Formula & Space group & System & Theory & Result \\
\hline
F$_{6}$LiRu & R-3, #148 & - & DFT-r2SCAN & shear modulus 19 GPa; modulus of elasticity 43 GPa \\
SmAgIn2 & P4/mmm & - & DFT-r2SCAN & shear modulus 33 GPa; modulus of elasticity 85 GPa \\
BaCuS$_{3}$Y & Cmcm, #63 & - & DFT-HSE06 & computed E$_{g}$ 2.11 eV \\
DyNiIn & P-62m & element: Ni & r2SCAN, harmonic & one-dimensional root-mean-square displacement of nickel at 298 K from r2SCAN 0.098 angstrom \\
hexagonal Laves phase Ru$_{2}$Y & - & - & DFT-r2SCAN & mean atomic volume 17.6 Å^3/atom \\
Ge$_{2}$HfO$_{6}$ & C2/c, #15 & - & DFT-HSE06 & computed E$_{g}$ 5.92 eV \\
Al2Ge2O7 & C2/c & - & DFT-HSE06 & smallest HSE06 direct gap between the first and second conduction bands near the band edge (up to 5 eV) 1.97 eV \\
BiGaSn$_{2}$ & Fm-3m, #225 & - & r2SCAN+rVV10 & net magnetization 0.00 μB/atom \\